| compound | system | theory | remark | net Bader charge per area of the lower Ru2Al3 [e/nm²] | net Bader charge per area of the TaN [e/nm²] | net Bader charge per area of the upper Ru2Al3 [e/nm²] |
|---|---|---|---|---|---|---|
| 7 atomic layers of Ta-terminated rocksalt TaN(111) between Os2Al3-type Ru2Al3(110) leads | listed from the bottom up, matched at 4:15:4 surface cells, strained by up to 3.2%, each crystal's close-packed rows turned from the last one's by 11° then 11° | r²SCAN | an idealized interface | -1.9 | 3.8 | -1.9 |